Calculated properties

r²SCAN+rVV10 predicts that the band of the torsion of OH bonded to Hf (one mode per cell) at the reacting site before the step Hf-O-H* + ZnEt2 → Hf-O-ZnEt* + C2H6 (earlier: HfCl4 binds at O-H and loses Cl as HCl, then H2O replaces the grafted group's Cl with OH, releasing HCl (three times)) on α-cristobalite SiO2(101) with 4.9 single silanols per nm² (1.6 nm² cell) (remark: such values missed their lab check in r2SCAN+rVV10; less sure, as it couples to atoms that were held) has a wave number (harmonic) of 429 cm-1 and a harmonic vibrational frequency upon H-to-D isotopic substitution of 328 cm-1.